Calculated properties

bilayer MgI2 (antiparallel, AbC AcB stacking) (sites lettered from the bottom, anions in capitals) was studied in optB86b-vdW (remark: not checked against measurements), where its change in electrostatic potential from the bottom vacuum to the top vacuum equals 7.6 mV, its interlayer shear phonon frequency with the layers treated as rigid equals 12.8 cm^-1, its rigid-layer compressional mode frequency equals 25.9 cm^-1 and its ⟨φ⟩_top − ⟨φ⟩_bottom (layer averages of the electrostatic potential at the atoms) equals 6.7 mV.
Within r2SCAN+rVV10, yttrium-doped wurtzite AlN (8.33% of cation sites) ((0001) film at -3% biaxial strain, one quasi-random Al44Y4N48 cell, uniform polarization reversal through the layered hexagonal structure) (remark: not checked against measurements) is found to have a relative energy of the reversed state (initial state = 0, dopants not redistributed) of 0.8 meV per formula unit.
Within HSE06 ΔSCF on r2SCAN+rVV10 geometries, a C atom (in C11H25HfN3; bonded to H, 2 C and Hf; one of 5 alike) of reacted HfCp(NMe2)3 (turned into C11H25HfN3 (with H2 from the slab, on O)) on hydroxylated β-Ga2O3(010), with 5.8 terminal OH and 5.8 bridging OH per nm² (coverage 0.73 per nm²) (remark: its lab check passed, but had no case like this; other products may be lower) is found to have an E_B(C 1s) (adsorbate-free surface E_vac = 0, calibrated to one experimental line) of 290.10 eV.
An O atom (neighbours Ga at 2.03 Å (which has 5 O), In at 2.11 Å (6 O), In at 2.16 Å (6 O)) in amorphous In-Ga-Zn oxide (In:Ga:Zn = 10:1:1) (defect-free, quenched sample 6, rearranged to a lower form, 1 eV broadening, energy scale calibrated to ZnO's measured peak) was studied in r2SCAN with a full core hole (remark: not checked against measurements; a learned potential made the glass), where its cross section at the 1st of 5 maxima in the O K-edge NEXAFS spectrum equals 1.20 Mb, its X-ray absorption cross-section σ at the 2nd of 5 O K-edge peaks equals 0.67 Mb, its oxygen K-edge X-ray absorption cross section at peak 3 of 5 equals 0.51 Mb, its σ_abs at the 4th of 5 O K-edge maxima equals 0.52 Mb and its σ_abs at the 5th of 5 O K-edge maxima equals 0.46 Mb.
Within r2SCAN+rVV10, the reaction HBr(g) → HBr(surface, split or whole) on initially bare (110)-oriented rutile SnO2 after a surface uptake of 1.6 × 10¹⁴ HBr/cm² (1.29 nm² cell) (remark: not checked against measurements; sensitive to the slab's thickness) is found to have a mean differential reaction energy over the range from zero to this coverage of -2.65 eV and an average ΔE of reaction over the coverage range from 0.8 per nm² to the present coverage of -2.69 eV.
Within r2SCAN, a Ga dangling bond (backed by three N) with added Cl near the interface of Si3N4 on the polar faces of Al0.25Ga0.75N (0.6 Å into the Al0.25Ga0.75N from interface 1, the metal face, (0001), of Al0.25Ga0.75N against Si3N4) (remark: one site in one model; the site was built around H, so may be tight; a lower structure may be missing; the passivant also bonds to other atoms; not checked against measurements) is found to have an E_pass (vs. Cl2 molecules, E_F at Al0.25Ga0.75N midgap, exothermic if negative) of -1.55 eV and a passivation reaction energy (negative if exothermic) from HCl, releasing 1/2 H2, Fermi level at mid-gap of Al0.25Ga0.75N of -0.58 eV.
Within rev-vdW-DF2, an ordered monolayer of the phosphonic acid C11H26NO3P (R-PO(OH)2 → RPO3H* + ½ H2, R = 11-aminoundecyl) on pristine (110) facet of Mo (4.09 molecules per nm², 2 per cell) is found to have a count of tail torsion angles in the gauche state of 0 per cell, an avg. no. of bonds to substrate of 3.5 per molecule and a mean bonding distance between oxygen in the molecule and molybdenum in the surface of 2.33 Å.
Within r2SCAN, an O atom (bonded to 1 In, 1 Ga and 1 Zn; 2.85 Å from the defect) at an O vacancy with one H 2.7 Å away (charge -1; as H on metal; the missing O was bonded to 2 In and 2 Zn; the metals nearest to the vacant site are In at 1.7 Å, Zn at 1.9 Å, In at 2.0 Å, Zn at 2.7 Å and Ga at 3.6 Å) in amorphous mixed oxide of indium, gallium and zinc in the atomic proportions 5:1:6 (remark: such values missed their lab check; a learned potential made the glass; it may ionize in a larger cell; metals trap two of the electrons, and in HSE06 such forms are almost never as stable as charge +1; the sign means little, as η is near 1) is found to have a ¹⁷O quadrupole coupling C_Q (eQV_zz/h) of 5.14 MHz and an asymmetry parameter η of the electric field gradient tensor of 0.98.
Within transition-state theory on r2SCAN+rVV10, the reaction Si-O + HCl → Si-Cl + H-O of one molecule with one Si-O bond in bond-switching model of amorphous SiO2 at normal density (at one 1.61 Å bond picked as typical, with the attacked Si bonded to 4 O, and the leaving O to 2 Si at an angle of 146° to the bond) (remark: not checked against measurements; the glass is a bond-switching model; the attacked bond doesn't fully break; no tunnelling or back reaction) is found to have a lg A at 25 °C (prefactor A in s⁻¹, incl. ZPVE contribution) of 12.4, a decadic logarithm of the rate coefficient in s⁻¹ for a molecule in the site neighbouring the bond at 400 °C of 4.1, a log10 per-bond rate (s⁻¹, equilibrated with 1 bar of gas, 400 °C) of -9.0, a lg A at 400 °C (prefactor A in s⁻¹, incl. ZPVE contribution) of 12.3, a decadic logarithm of the rate coefficient in s⁻¹ for a molecule in the site neighbouring the bond at 900 °C of 7.5 and a log10 per-bond rate (s⁻¹, equilibrated with 1 bar of gas, 900 °C) of -3.1.
ZrO2:(Y,W) in the polar Pca2₁ phase, on 6.25% and 3.12% of cation sites respectively (stress-free, one quasi-random Zr29Y2WO64 cell, uniform polarization reversal with the polar and spacer layers swapping roles) was studied in r2SCAN+rVV10, where its volume per cation site at the transition state equals 34.25 Å³ and its calculated energy gap (at the transition state) equals 3.1 eV.
gaseous Se(NEtMe)2 (name: bis(ethylmethylamido)selenium) was studied in ωB97M-V without VV10//ωB97X-D3(BJ) (remark: not checked against measurements), where its α_iso (static, electronic) equals 18.2 Å³.
Within r2SCAN ΔSCF, Zn on In's site next to Zr on In's site in bixbyite In2O3 in Ia-3 (charge 0, on the In site with 6 O at 2.18 Å and the In site with 6 O at 2.13 to 2.23 Å, atom: Zr with 6 O at 2.04 to 2.21 Å, part of the defect) (remark: such values missed their lab check, which had only other elements) is found to have a Zr 3d XPS chemical shift vs. Zr on the In site (q = +1) of -0.47 eV, an initial-state Zr 3d binding-energy shift with respect to the Zr_In defect with charge +1 of -0.46 eV and a final-state component of the Zr 3d CLS (vs. Zr_In with q = +1) of -0.01 eV.
Within PBEsol on HSE06 geometries, Ta on Hf's site next to interstitial H in HfO2 in Pca21 (charge -1, spin 1/2, about C1 symmetry, nucleus: Hf with 7 O at 2.06 to 2.25 Å, 3.67 Å from the atom with the most spin) (remark: the electron may be partly the host's own) is found to have an integrated spin magnetization in the atom's Voronoi volume of 0.004 electrons.
A C atom (bonded to 3 H and N; one of 2 alike) of intact adsorbed (3-dimethylaminopropyl)dimethylindium on amorphous InGaZnO4 with 6.9 OH per nm² (coverage 0.86 per nm²) was studied in HSE06 ΔSCF on r2SCAN+rVV10 geometries (remark: its lab check passed, but had no case like this; one small patch, and a learned potential made the glass; the surface is metastable, as it has a lower form; partly dissociated, with a bond stretched by over 18%; a bond of the surface opens), where its E_B(C 1s) (adsorbate-free surface E_vac = 0, calibrated to one experimental line) equals 290.50 eV.
Within PBEsol on rescaled r2SCAN geometries, the Zr-Cl pair (Zr on Cu's site and Cl on Cu's site) in Cu in Fm-3m (108-site supercell, 4.59 Å apart, on lattice sites 4.37 Å apart, sharing 2 host neighbours) (remark: the same calculation in r2SCAN missed its lab check on indium's pairs in Cu and Ag) is found to have an E_b (positive if bound) of 0.067 eV.
Ge-O bond rupture in Ge(OH)3-OH by H2O2 that retains its O-O bond, in aqueous solution (3 further explicit waters, etchant at 1 mol/L, associative path) was studied in PBE0-D3(BJ)/SMD//B3LYP-D4 (remark: this method missed its lab check; in ωB97M-V/SMD it lies below a neighboring minimum, so is no barrier from that side), where its G(TS1) − G(separated reactants) for Ge–O bond formation with H transfer at 25 °C equals 46.9 kJ mol⁻¹.
gaseous Nb(NtBu)Br (name: bromo(tert-butylimido)niobium) was studied in binary-encounter-Bethe (BEB) theory on G0W0 levels//ωB97X-D3(BJ) (remark: not checked against measurements), where its total EI cross section (50 eV) equals 24.0 Å², its total EI cross section (70 eV) equals 24.7 Å², its total EI cross section (100 eV) equals 23.6 Å², its total EI cross section (200 eV) equals 18.2 Å², its total EI cross section (500 eV) equals 10.5 Å² and its total EI cross section (1000 eV) equals 6.31 Å².
An ordered monolayer of the carboxylic acid C11H5F17O2 (R-COOH → RCOO* + H*, R = 1H,1H,2H,2H-perfluorodecyl, H* on a surface anion) on unfunctionalized GaN(10-10) (3.04 molecules per nm², 1 per cell) was studied in rev-vdW-DF2 (remark: this kind of calculation missed its lab check), where its SAM thickness (uncoated surface's top atom to molecules' top atom, H atoms excluded) equals 12.7 Å.
Within HSE06, Sn on Si's site next to Zn on Si's site in diamond cubic Si in Fd-3m (net spin 1 μB at charge -1 and 0 μB at charge -2) (remark: such barriers missed their lab check, and real ones can be far lower) is found to have a classical electron-capture energy barrier from the crossing of the configuration-coordinate curves, initial charge -1 of 0.01 eV, a non-radiative electron-capture barrier by Marcus theory, starting from charge state -1 of 0.01 eV and an activation barrier for capture of a hole at charge -2, Marcus model of 1.14 eV.
A Ga atom (bonded to 5 O; 3.63 Å from the defect) at an O vacancy holding two H (charge +2; as one H on metal and a hydroxyl; the missing O was bonded to 3 In and 1 Zn; nearest metals In at 2.1 Å, In at 2.1 Å, Zn at 2.5 Å, In at 2.6 Å and Zn at 3.2 Å) in amorphous mixed oxide of indium, gallium and zinc in the atomic proportions 2:1:3 was studied in LAK on r2SCAN geometries (remark: such values missed their lab check; a learned potential made the glass; the sign means little, as η is near 1), where its ⁷¹Ga quadrupolar coupling constant C_Q equals -9.2 MHz.
In on P's site near the interface of pseudomorphic In0.5Ga0.5As on InP(001) (2.1 Å into the InP from interface 1, at a site bonded to 4 In, Fermi level at the VBM of In0.5Ga0.5As, against tetragonal In and black P) was studied in HISS (remark: one site in one model; a hybrid's energy for a metal is a doubtful reference; not checked against measurements), where its formation energy, charge state +2 equals 2.81 eV, its formation energy, charge state +1 equals 2.73 eV, its formation energy, charge state 0 equals 2.97 eV, its formation energy, charge state -1 equals 3.56 eV and its formation energy, charge state -2 equals 4.60 eV.
Within r2SCAN+rVV10, the reaction AsH2* + H* → AsH* + H2(g) (elimination from an adsorbed fragment; the group's H leaves with the other site's H) at two bonded surface atoms (Ge-AsH2 and Ge-H) on Si(110) with all other surface sites terminated by H (1.25 nm² cell) (remark: its k-points omit Γ, so the gap may be too wide; the path's product lies well above the lowest) is found to have an E_HOMO − E_vac of the slab after the reaction step with any gaseous product removed of -5.10 eV and an E_LUMO of the reacted slab vs. vacuum (any gas-phase product removed) of -4.07 eV.
Within HSE06 ΔSCF, an Al atom (bonded to 5 O at 1.80 to 1.90 Å; bonded to the added O; 2.7 Å into the amorphous Al2O3 from the interface) at interstitial O (charge -2; 2.8 Å into the amorphous Al2O3 from the interface) in a stack of bilayer of a-Al2O3 on top of a-InGa3Zn2O8 (remark: atoms' shifts narrowly missed their lab check; one small model of the interface; includes a wider rearrangement of the stack; the frozen core made Al's shifts 12% off in test molecules) is found to have an Al 2p BE shift (reference: mean peak position inside the amorphous Al2O3, defect absent) of -1.54 eV.
Li at the C position in 4H-SiC (4H polytype, quasi-cubic (k) C site, charge +1, Li relaxed off the site, like an interstitial beside a vacancy, no free-carrier scattering, averaged over directions) was studied in r2SCAN + T-matrix and Boltzmann transport (remark: this method missed its lab check on dopants that give free carriers; the defect's scattering is probably a little low), where its lattice thermal conductivity (LTC) with 1 × 10^17 defects/cm^3 at T = 300 K equals 426 W/(m·K), its phonon heat conductivity for 1 × 10¹⁸ defects per cubic centimetre at 300 K equals 405 W/(m·K), its phonon contribution to the thermal conductivity at 300 K with 1 × 10¹⁹ defects per cm³ equals 301 W/(m·K) and its κ_latt(300 K) at a defect concentration of 1×10²⁰ cm⁻³ equals 141 W/(m·K).